Crystal; Space group; Case; Method; Result
SnLa₂SrO₆; No. 148; uniaxial strain ε = -3% along [11-20]; PET-OMat-S (machine-learned potential); "energy relative to the unstrained cell 6.259 meV/atom; uniaxial stress, positive in tension -4.045 GPa"
ZnTe; No. 181; under uniaxial strain of +2.25% in the [0001] direction, other dimensions fixed; PBEsol; "energy relative to the unstrained cell 3.668 meV/atom; uniaxial stress, positive in tension 2.051 GPa"
BeTe; No. 216; uniaxial strain ε = -1% along [001]; GFN1-xTB (tight binding); "energy relative to the unstrained cell 0.706 meV/atom; uniaxial stress, positive in tension -1.058 GPa"
Ga4B2As3Sb3; P3m1; +0.5% biaxial strain in the (0001) plane; rSCAN; "energy relative to the unstrained cell 0.523 meV/atom; mean in-plane stress, positive in tension 0.746 GPa"
chalcopyrite GaCuSe₂; No. 122; uniaxial strain ε = -1.6% along [100]; r2SCAN; "energy relative to the unstrained cell 0.961 meV/atom; uniaxial stress, positive in tension -0.869 GPa"
MgGeO₃ ilmenite; -; biaxially strained by +3% in the (10-10) plane; rigid-ion Morse (force field); "energy relative to the unstrained cell 17.99 meV/atom; mean in-plane stress, positive in tension 9.029 GPa"
Pt₂TiS₃Se₃; No. 8; biaxially strained by -0.75% in the (001) plane; r²SCAN+D3(BJ)-ATM; "energy relative to the unstrained cell 1.234 meV/atom; mean in-plane stress, positive in tension -1.281 GPa"
TlAgSe; No. 62; biaxially strained by -0.8% in the (010) plane; r2SCAN; "energy relative to the unstrained cell 0.447 meV/atom; mean in-plane stress, positive in tension -0.367 GPa"